DFT results

compound, symmetry, case, theory, result
YOF, "F-43m, no. 216", keeping the LaOF lattice, r2SCAN, wavenumber of the lowest-lying optical phonon at the Brillouin zone centre (negative if imaginary) 117.2 1/cm
Al4P2AsSb, "Pmm2, no. 25", at p = 2 GPa, r2SCAN, "wavenumber of the lowest-lying optical phonon at the Brillouin zone centre (negative if imaginary) 74.29 1/cm; average κ_L at 300 K 39.95 W/(m K); mean phonon thermal conductivity κ_ph at 300 K, excluding phonon-isotope scattering 40.65 W/(m K)"
ZnMg3Si2O8, "Cm, no. 8", "ε_[001] = +3%, uniaxial", PBEsol, wavenumber of the lowest-lying optical phonon at the Brillouin zone centre (negative if imaginary) 73.55 1/cm
Ti2CuAg3, P-6m2, -0.75% biaxial strain in the (11-20) plane, SevenNet-l3i5 (machine-learned potential), wavenumber of the lowest-lying optical phonon at the Brillouin zone centre (negative if imaginary) -47.30 1/cm
ZnGaScO4, "R3m, no. 160", keeping the InGaZnO4 lattice, r2SCAN, wavenumber of the lowest-lying optical phonon at the Brillouin zone centre (negative if imaginary) 106.4 1/cm; ⟨ε_∞⟩ 4.081; static refractive index n(0) averaged over directions 2.020; optical birefringence (extraordinary minus ordinary) -0.026
InTlCa2Br5Cl, "P1, no. 1", -, r2SCAN, wavenumber of the lowest-lying optical phonon at the Brillouin zone centre (negative if imaginary) 29.88 1/cm; ⟨ε_∞⟩ 3.484; static refractive index n(0) averaged over directions 1.867
SiO2, "C222_1, no. 20", -, PET-OMAD-S (machine-learned potential), wavenumber of the lowest-lying optical phonon at the Brillouin zone centre (negative if imaginary) 43.15 1/cm
V2Ta4C3, "P3m1, no. 156", -, PBEsol, wavenumber of the lowest-lying optical phonon at the Brillouin zone centre (negative if imaginary) 57.92 1/cm; basal-plane resistivity due to electron-phonon scattering at 300 K 27.05 μΩ-cm; phonon-limited resistivity along the c axis at 300 K 29.59 μΩ-cm; electron-phonon coupling constant λ 0.175; conduction-electron mean free path at 300 K 12.48 nm